aminated m-HfO2(001) with 3.8 bridging NH2/nm² and 3.8 bridging OH/nm², B atom (bonded to 3 Cl, and to O of the surface) of intact adsorbed BCl3, coverage 0.95 × 10¹⁴ cm⁻² | r2SCAN ΔSCF on r2SCAN+rVV10 geometries (remark: its lab check passed, but had no case like this; the surface is metastable, as it has a lower form) | B 1s core-level binding energy (CLBE, from the surface's pre-adsorption vacuum level, aligned to one measured peak): 197.29 eV